{"compound": "baddeleyite-type HfO₂", "system": "nitrogen–zirconium defect pair (Nᵢ–Zr_Hf), charge +3, C1 symmetry", "method": "HSE06 at r2SCAN's lattice", "remark": "the structure may be metastable in r2SCAN", "average N–O bond length (3 bonds of the defect N, 96-site supercell, single k-point) [Å]": 1.400}